DFT results

GGA-PBEsol predicts that monoclinic SnZnO2 [Cm, #8] (at 12 GPa) has a H − H(R-3m) of -155.0 meV atom⁻¹. LDA gives NiCl2 [Fm-3m] (at 3 GPa) (remark: doubtful: it includes the strain energy of another functional's geometry) a H − H(R-3m) of 522.2 meV atom⁻¹.